Computed values

crystal & space group & case & method & atomic volume [Å^3/atom] \\
\hline
ZrTiNbN3 & I4mm & -0.5% biaxial strain in the (001) plane & PBE & 10.9 \\